DFT results

intermetallic V2IrPd [Pmmn] by r2SCAN => average volume per atom 14.0 Å^3/atom
Mn3Nb(PO4)6 [R3] by r²SCAN+U => mean Mn Bader volume 6.5 Å3, mean Nb Bader volume 8.7 Å3, mean P Bader volume 2.8 Å3, mean O Bader volume 15.2 Å3
Ba8Mn8O21 [Pm] by r²SCAN+U shifted to the HSE06 gap => theoretical absorption onset relative to the band gap 0.14 eV, direct optical absorption onset E_onset at 10 μm⁻¹ 3.08 eV, α_direct at λ = 589 nm 0.00 per μm, ideal solar cell efficiency for a 0.5 μm thick absorber with direct absorption only 9.2 %
Ba2NpTaO6 (barium neptunium tantalum oxide) [C2/m] by r2SCAN => average volume per atom 15.8 Å^3/atom
Cu3Sn4O12 (copper tin oxide) [Im-3] by r2SCAN => real permittivity ε′ at 633 nm 7.5, imaginary part of the dielectric constant at a wavelength of 633 nm 4.9
Lu2Fe3Si5 [P4/mnc] by r2SCAN => first-neighbor distance r(Fe–Si) 2.29 Å, first-neighbor distance r(Lu–Si) 2.70 Å
Ta5GeSi2 [I4/mcm] by r2SCAN => colour parameter L* 77, a* coordinate in CIELAB color space 0.00, CIELAB b* 5, chroma C* 5
YSc3Se4 (yttrium scandium selenide) [Cmmm] by r2SCAN => ε″ (interband, 3 eV) 1.1, ε″ (interband, 5 eV) 7.3
intermetallic Au3Bi [Pmmn] by r2SCAN => avg. Bader charge (Au) -0.24 e, avg. Bader charge (Bi) 0.73 e
BaYb(CN2)Cl2 [Cm] by r²SCAN shifted to the HSE06 gap + SOC => b-axis refractive index at 589 nm 1.96, principal refractive index at 589 nm (axis inclined 33° to c) 1.98, n (λ = 589 nm, E at 25° to a) 2.16
BaCuCr2O8 (barium copper chromium oxide) [P-1] by r2SCAN => distance to the convex hull 36 meV per atom, E_coh 4.95 eV/atom, density 4.50 g/cm³
intermetallic La2Pt4In3 [Cmce] by r2SCAN => avg. Bader charge (La) 1.58 e, avg. Bader charge (Pt) -1.17 e, avg. Bader charge (In) 0.50 e
Pb4O2SBr2 [C2/m] by r²SCAN + SOC => SOC-induced valence-band spin splitting 0.00 meV, valence-band spin-splitting constant 0.00 eV Å, CB spin splitting 0.00 meV, conduction band spin splitting parameter α_c 0.00 eV Å
Ba3Pd20O40 (barium palladium oxide) [Cm] by r2SCAN => number of electrons in occupied 5p states per Ba atom 5.9, barium 5p band centre (filled states only, Fermi level at zero) -12.49 eV, number of electrons in occupied 4d states per Pd atom 7.9, palladium 4d band centre (filled states only, Fermi level at zero) -4.64 eV, number of electrons in occupied 2p states per O atom 4.8, oxygen 2p band centre (filled states only, Fermi level at zero) -4.55 eV
MnSbSe4 [C2/m] by r²SCAN+rVV10 => largest magnetic moment from the spin density integrated over an atomic sphere 3.16 Bohr magnetons
CaAl2As2 (calcium aluminum arsenide) [R-3m] by r²SCAN + SOC => SOC-induced valence-band spin splitting 0.00 meV, valence-band spin-splitting constant 0.00 eV Å, CB spin splitting 0.00 meV, conduction band spin splitting parameter α_c 0.00 eV Å